r²SCAN predicts that YNi4P2 (0 0 1) (space group P4_2/mnm) (3.6 Å film) has a work function φ of 4.09 eV.
r²SCAN+D4 predicts that In2GaTe2Se (1 0 0) (space group I4mm) (8.4 Å film) has a work function φ of 4.54 eV.
vdW-DF-cx gives Ti3ZnAl (0 1 0) (space group Cmcm) (10.3 Å film) a work function φ of 4.47 eV.
WC predicts that MoMn2Ga (1 1 0) (space group P4/mmm) (6.3 Å film) (remark: doubtful) has a work function φ of 4.43 eV.